First-principles data

| Formula | Functional | Remark | ΔE_seg (reference: same defect in bulk RuAl, negative = segregation favored) [eV] |
|---|---|---|---|
| diffusion of the pair of substitutional Mn and a vacancy on Ru sites along the Σ3 (111)[1-10] symmetric tilt grain boundary in CsCl-type RuAl | PBEsol | not checked against measurements | -0.88 |